First-principles data

Ba3NbCr2O9 [P-3m1], neutral Cr vacancy, 30-atom cell; r2SCAN; mean density of states in a window of roughly ±0.4 eV centred on EF 0.367 states/eV per atom; spin polarization P close to the Fermi level -0.13 %; total spin magnetic moment of the cell 0.710 Bohr magnetons; maximum atom-resolved spin moment 2.018 Bohr magnetons